{"compound": "PtSnO4", "space_group": "C2/m", "method": "r2SCAN+rVV10", "electrons per atom (filled shells, O 2p)": 4.9, "band centre from the valence band top (filled shells, O 2p) [eV]": -3.51}
{"compound": "Tm6Ni2Ga", "space_group": "Immm", "method": "r2SCAN", "electrons per atom (filled shells, Tm 5d)": 2.1, "band centre from the Fermi level (filled shells, Tm 5d) [eV]": -1.71, "electrons per atom (filled shells, Ni 3d)": 8.8, "band centre from the Fermi level (filled shells, Ni 3d) [eV]": -2.21, "electrons per atom (filled shells, Ga 4s)": 1.2, "band centre from the Fermi level (filled shells, Ga 4s) [eV]": -6.38}
{"compound": "La3SbTe2", "space_group": "P-3m1", "method": "r2SCAN+rVV10", "electrons per atom (filled shells, La 5d)": 2.1, "electrons per atom (filled shells, La 4f)": 0.2, "band centre from the Fermi level (filled shells, La 4f) [eV]": -1.97, "electrons per atom (filled shells, Sb 5s)": 1.5, "band centre from the Fermi level (filled shells, Sb 5s) [eV]": -9.29, "electrons per atom (filled shells, Sb 5p)": 3.7}
{"compound": "Ba2Au3Al4Si", "space_group": "P-4m2", "method": "r2SCAN", "electrons per atom (filled shells, Si 3p)": 3.1, "band centre from the Fermi level (filled shells, Si 3p) [eV]": -3.14}